First-principles data

Calculations on free carriers (electrons) in Sr<sub>2</sub>Sn in Pnma with r²SCAN + SOC (remark: The undoped crystal's own electrons and holes change the coefficient by 10 μV/K or more up to 10¹⁸ per cm³ at 600 K and up to 10¹⁹ at 900 K, and the second set's often at heavier doping and lower temperature too. Those values hang on the gap, and on giving electrons and holes the same relaxation time. r2SCAN usually makes a gap too narrow. HSE06 gives these bands a gap of 0.57 eV) yield a Seebeck coefficient at 300 K (doping 1e+18 per cm³) of -348 μV/K, a Seebeck coefficient at 300 K (doping 1e+19 per cm³) of -166 μV/K, a Seebeck coefficient at 300 K (doping 1e+20 per cm³) of -80 μV/K and a Seebeck coefficient at 300 K (doping 1e+21 per cm³) of -33 μV/K. With HSE06 + SOC, we obtain for free carriers (electrons) in Ca<sub>2</sub>GaGeP in P2<sub>1</sub>/m a Seebeck coefficient at 300 K (doping 1e+18 per cm³) of -549 μV/K, a Seebeck coefficient at 300 K (doping 1e+19 per cm³) of -354 μV/K, a Seebeck coefficient at 300 K (doping 1e+20 per cm³) of -170 μV/K and a Seebeck coefficient at 300 K (doping 1e+21 per cm³) of -47 μV/K. Calculations on mobile holes (h⁺) in SnB<sub>2</sub>O<sub>3</sub>F<sub>2</sub> in P31m with r²SCAN + SOC yield a Seebeck coefficient at 300 K (doping 1e+18 per cm³) of 631 μV/K, a Seebeck coefficient at 300 K (doping 1e+19 per cm³) of 434 μV/K, a Seebeck coefficient at 300 K (doping 1e+20 per cm³) of 242 μV/K and a Seebeck coefficient at 300 K (doping 1e+21 per cm³) of 99 μV/K. With r²SCAN + SOC, we obtain for mobile holes (h⁺) in ordered Hg<sub>0.25</sub>Zn<sub>0.75</sub>S in P-43m a Seebeck coefficient at 300 K (doping 1e+18 per cm³) of 609 μV/K, a Seebeck coefficient at 300 K (doping 1e+19 per cm³) of 412 μV/K, a Seebeck coefficient at 300 K (doping 1e+20 per cm³) of 225 μV/K and a Seebeck coefficient at 300 K (doping 1e+21 per cm³) of 75 μV/K.